Computed values

When a surface Al atom (bonded to 6 Ru and Al, and to O of the adsorbate; 0.2 Å above the adsorbate-free surface's top heavy atom) beside reacted RuO4 (split into O2Ru (on Al and Ru) and 2 × O (on Al and Ru)) on bare RuAl(110) (coverage 1.00 per nm²) is calculated with r2SCAN ΔSCF on r2SCAN+rVV10 geometries (remark: its lab check passed, but had no case like this; its calibration, in a metal, may not carry over; other products may be lower), the Al 2p3/2 core-level binding energy (CLBE, Fermi-level reference, aligned to one measured peak) is 72.11 eV.